First-principles data

a free-standing (010) film of 6 cation layers cut from monoclinic (P21/c) HfO2, with 2 HCl taken up on each face per 26 Å² cell | r²SCAN+rVV10 (remark: not checked against measurements) | change from the bulk in the spacing between cation layers 1 and 2 (counted from the surface, mean of both faces): -0.3 % | change from the bulk in the spacing between cation layers 2 and 3 (counted from the surface, mean of both faces): 0.3 % | change from the bulk in the spacing between cation layers 3 and 4 (counted from the surface, mean of both faces): -0.1 %
slab model of the monoclinic Hf0.5Zr0.5O2 (111) surface (P21/c, free-standing, 2 cation layers), alternating Hf/Zr atomic layers, clean surfaces | r²SCAN+rVV10 (remark: this method missed its lab check) | change from the bulk in the spacing between cation layers 1 and 2 (counted from the surface, mean of both faces): -1.2 %
freestanding ZrO2 membrane with (111) faces and 4 cation layers, derived from the cubic Fm-3m polymorph, unpassivated, symmetry enforced | r²SCAN+rVV10 (remark: this method missed its lab check; keeps its phase only while its symmetry is held) | change from the bulk in the spacing between cation layers 1 and 2 (counted from the surface, mean of both faces): -1.6 % | change from the bulk in the spacing between cation layers 2 and 3 (counted from the surface, mean of both faces): 0.7 %